Calculated properties

| formula | space group | functional | E$_{form}$ [eV/atom] |
|---|---|---|---|
| Zr4AsSe2S3 | C2/m | DFT (PBEsol) | -1.47 |
| Cd2Cu3Ga | P63/mmc | DFT (PBEsol) | -0.09 |